DFT results

Task: estimate the ωB97X-D3(BJ) result for gaseous CoH(acac) (acac: acetylacetonate).
Answer: permanent dipole moment 4.15 D

Task: estimate the PBE0-D3(BJ) result for gaseous AsH2(NiPr2).
Answer: permanent dipole moment 1.03 D, E(HOMO) -6.12 eV, calculated HOMO-LUMO energy gap 5.83 eV, ZPE 553.5 kJ mol⁻¹, molar entropy under standard conditions of pressure, 298 K 436 J/(mol K) and wavenumber of the strongest IR-active mode in the harmonic approximation 2079 cm^-1

Q: What does ωB97M-V without VV10//ωB97X-D3(BJ) give for gaseous HCl (name: hydrogen chloride)?
A: The total dipole moment is 1.09 D.

Task: estimate the PBE0-D3(BJ) result for gaseous ZnMe(OiPr).
Answer: permanent dipole moment 1.24 D, E(HOMO) -7.17 eV, calculated HOMO-LUMO energy gap 6.71 eV, ZPE 349.6 kJ mol⁻¹, molar entropy under standard conditions of pressure, 298 K 396 J/(mol K) and wavenumber of the strongest IR-active mode in the harmonic approximation 1198 cm^-1

Q: What does scalar-relativistic r²SCAN give for an isolated system of one neutral boron atom and one neutral chlorine atom (most stable electronic state found, plus sign indicates excess positive charge on the Cl side)?
A: The net electric dipole at a pair distance of 0.07 Å is 2.80 D, the net electric dipole at a pair distance of 0.1 Å is 3.31 D, the net electric dipole at a pair distance of 0.125 Å is 3.27 D, the net electric dipole at a pair distance of 0.15 Å is 3.28 D, the net electric dipole at a pair distance of 0.2 Å is -4.07 D and the net electric dipole at a pair distance of 0.25 Å is -3.79 D.

Task: estimate the scalar-relativistic r²SCAN result for an isolated system of one neutral krypton atom and one neutral lutetium atom (most stable electronic state found, plus sign indicates excess positive charge on the Lu side).
Answer: net electric dipole at a pair distance of 2.4 Å -3.86 D, net electric dipole at a pair distance of 2.6 Å -2.82 D, net electric dipole at a pair distance of 2.8 Å -2.34 D, net electric dipole at a pair distance of 3 Å -1.89 D, net electric dipole at a pair distance of 3.25 Å -1.35 D and net electric dipole at a pair distance of 3.5 Å -0.92 D

Task: estimate the ωB97M-V without VV10//ωB97X-D3(BJ) result for gaseous TaCl2(OEt) (name: dichloro(ethoxo)tantalum) (remark: spin-contaminated).
Answer: total dipole moment 3.70 D

Q: What does ωB97X-D3(BJ) give for gaseous Ti(OSi(NH2)3)(N(CH3)2)3?
A: The permanent dipole moment is 1.20 D.

Task: estimate the ωB97M-V without VV10//ωB97X-D3(BJ) result for gaseous AsHEt (name: ethylhydridoarsenic).
Answer: total dipole moment 1.07 D

Task: estimate the ωB97M-V without VV10//ωB97X-D3(BJ) result for gaseous SiH3(OMe) (name: methoxysilane).
Answer: total dipole moment 1.13 D

Q: What does scalar-relativistic r²SCAN give for an isolated system of one neutral vanadium atom and one neutral chromium atom (most stable electronic state found, plus sign indicates excess positive charge on the Cr side)?
A: The net electric dipole at a pair distance of 0.5 Å is -0.66 D, the net electric dipole at a pair distance of 0.6 Å is -0.39 D, the net electric dipole at a pair distance of 0.7 Å is -0.13 D, the net electric dipole at a pair distance of 0.8 Å is -0.32 D, the net electric dipole at a pair distance of 0.9 Å is -0.66 D and the net electric dipole at a pair distance of 1 Å is -0.80 D.

Q: What does ωB97M-V without VV10//ωB97X-D3(BJ) give for gaseous SiMe(OH)3 (name: trihydroxy(methyl)silane)?
A: The total dipole moment is 1.40 D.

Task: estimate the scalar-relativistic r²SCAN result for an isolated system of one neutral neon atom and one neutral krypton atom (most stable electronic state found, plus sign indicates excess positive charge on the Kr side).
Answer: net electric dipole at a pair distance of 1.6 Å -2.19 D, net electric dipole at a pair distance of 1.8 Å -1.40 D, net electric dipole at a pair distance of 2 Å -0.85 D, net electric dipole at a pair distance of 2.2 Å -0.51 D, net electric dipole at a pair distance of 2.4 Å -0.30 D and net electric dipole at a pair distance of 2.6 Å -0.17 D

Q: What does ωB97M-V without VV10//ωB97X-D3(BJ) give for gaseous GaH2(AsH3) (name: (arsine)dihydridogallium)?
A: The total dipole moment is 3.20 D.

Q: What does scalar-relativistic r²SCAN give for an isolated system of one neutral silicon atom and one neutral yttrium atom (most stable electronic state found, plus sign indicates excess positive charge on the Y side)?
A: The net electric dipole at a pair distance of 1.8 Å is 2.50 D, the net electric dipole at a pair distance of 2 Å is 4.41 D and the net electric dipole at a pair distance of 2.2 Å is 5.59 D.

Q: What does ωB97M-V without VV10//ωB97X-D3(BJ) give for gaseous Si2Br6 (name: hexabromodisilane)?
A: The total dipole moment is 0.00 D and the mean electronic polarisability at zero frequency is 26.3 Å^3.

Task: estimate the PBE0-D3(BJ) result for gaseous [BMe2F]2.
Answer: permanent dipole moment 0.03 D, E(HOMO) -8.64 eV, calculated HOMO-LUMO energy gap 8.41 eV, ZPE 418.8 kJ mol⁻¹, molar entropy under standard conditions of pressure, 298 K 484 J/(mol K) and wavenumber of the strongest IR-active mode in the harmonic approximation 1335 cm^-1

Task: estimate the PBE0-D3(BJ) result for gaseous P(nPr)Cl2.
Answer: permanent dipole moment 2.50 D, E(HOMO) -7.40 eV, calculated HOMO-LUMO energy gap 6.44 eV, ZPE 257.8 kJ mol⁻¹, molar entropy under standard conditions of pressure, 298 K 385 J/(mol K) and wavenumber of the strongest IR-active mode in the harmonic approximation 515 cm^-1

Q: What does ωB97X-D3(BJ) give for gaseous Ga(CH2)(CH3)2?
A: The permanent dipole moment is 0.10 D.

Task: estimate the scalar-relativistic r²SCAN result for an isolated pair of neutral Cl and Ga atoms (lowest electronic state found, positive if the Ga end is positive).
Answer: net electric dipole at a pair distance of 0.2 Å 0.17 D, net electric dipole at a pair distance of 0.25 Å -5.72 D, net electric dipole at a pair distance of 0.3 Å -5.65 D, net electric dipole at a pair distance of 0.35 Å -5.85 D, net electric dipole at a pair distance of 0.4 Å -2.39 D and net electric dipole at a pair distance of 0.45 Å -3.42 D

Task: estimate the PBE0-D3(BJ) result for gaseous SeCl.
Answer: permanent dipole moment 0.67 D, E(HOMO) -6.81 eV, calculated HOMO-LUMO energy gap 2.36 eV, ZPE 2.7 kJ mol⁻¹, molar entropy under standard conditions of pressure, 298 K 245 J/(mol K) and wavenumber of the strongest IR-active mode in the harmonic approximation 455 cm^-1

Task: estimate the PBE0-D3(BJ) result for gaseous WCl(NH2)5.
Answer: permanent dipole moment 4.09 D, E(HOMO) -6.66 eV, calculated HOMO-LUMO energy gap 4.60 eV, ZPE 351.3 kJ mol⁻¹, molar entropy under standard conditions of pressure, 298 K 428 J/(mol K) and wavenumber of the strongest IR-active mode in the harmonic approximation 1531 cm^-1

Task: estimate the scalar-relativistic r²SCAN result for an isolated system of one neutral indium atom and one neutral barium atom (most stable electronic state found, plus sign indicates excess positive charge on the Ba side).
Answer: net electric dipole at a pair distance of 1.4 Å 6.92 D, net electric dipole at a pair distance of 1.5 Å 7.23 D, net electric dipole at a pair distance of 1.6 Å 7.37 D, net electric dipole at a pair distance of 1.8 Å 7.43 D, net electric dipole at a pair distance of 2 Å 7.46 D and net electric dipole at a pair distance of 2.2 Å 7.60 D

Task: estimate the scalar-relativistic r²SCAN result for an isolated system of one neutral scandium atom and one neutral iodine atom (most stable electronic state found, plus sign indicates excess positive charge on the I side).
Answer: net electric dipole at a pair distance of 2 Å -1.53 D, net electric dipole at a pair distance of 2.2 Å -2.94 D and net electric dipole at a pair distance of 2.4 Å -3.34 D